Computed values

- an adlayer of SiCl on Mo(110), 1.12 nm² cell: optB88-vdW//rev-vdW-DF2 (remark: at best metastable in rev-vdW-DF2) mean formation energy per adsorbate (0.9 per nm², against SiH4(g), HCl(g) and H2(g)) -2.38 eV, mean formation energy per adsorbate (12.5 per nm², against SiH4(g), HCl(g) and H2(g)) -1.40 eV
- SiMe3(NMe2) adsorbed on Ru(0001), with a quarter layer of O in hcp hollows (2×2), coverage 0.99 × 10¹⁴ cm⁻², molecular state: rev-vdW-DF2 (remark: not checked against measurements) adsorption energy (negative if bound) -1.04 eV
- Σ17 (334)[1-10] symmetric tilt grain boundary in bcc Ta: r²SCAN + Landauer transport (remark: this method missed its lab check; may include another fault beside the boundary; a lower structure may exist; may not be converged) specific resistance 0.657 fΩ m², mean electron reflection probability 53.0 %, Landauer conductance per area 0.8073 ×10¹⁵ S/m²
- Br-covered Cu(111) at a coverage of 18.2 Br atoms/nm², starting from the clean surface, 0.66 nm^2 surface supercell: r²SCAN+rVV10 (remark: a rebuilt layer, which a real surface needn't reach) number of broken back bonds in the cell 31